MnFeGe2 (P21), +1.6% uniaxial strain along [100], other dimensions held by PBE => density of states within about 0.2 eV of the Fermi level 0.718 states/eV per atom, spin polarisation near the Fermi level -59.23 %, largest spin moment on one atom 2.030 μB, energy relative to the unstrained cell 2.522 meV/atom, uniaxial stress, positive in tension 3.660 GPa
tetragonal BaNi2As2, +3% uniaxial strain along [001], other dimensions held by PBEsol => density of states within about 0.2 eV of the Fermi level 0.792 states/eV per atom, energy relative to the unstrained cell 4.440 meV/atom, uniaxial stress, positive in tension 2.409 GPa
Ta2N (tantalum heminitride) (P-3m1, No. 164) by RPBE => density of states within about 0.2 eV of the Fermi level 0.409 states/eV per atom, mean Fermi velocity 6.244 10⁵ m/s
PdAuSn8 (C222, No. 21) by vdW-DF-C09 (remark: doubtful) => density of states within about 0.2 eV of the Fermi level 0.414 states/eV per atom
ZrAl2 (Fddd) by PBE => density of states within about 0.2 eV of the Fermi level 0.831 states/eV per atom
CrCoNi2B4 (Pm, No. 6), -1.5% biaxial strain in the (001) plane by PBE => density of states within about 0.2 eV of the Fermi level 0.558 states/eV per atom, energy relative to the unstrained cell 4.544 meV/atom, mean in-plane stress, positive in tension -5.793 GPa
ordered Sn0.5Ge0.25Si0.25 (P3m1, No. 156), +1% uniaxial strain along [0001] by PBEsol => density of states within about 0.2 eV of the Fermi level 0.261 states/eV per atom
Si2CGe (Cm), -2.4% biaxial strain in the (010) plane by PBE => density of states within about 0.2 eV of the Fermi level 0.109 states/eV per atom, mean in-plane stress, positive in tension -6.891 GPa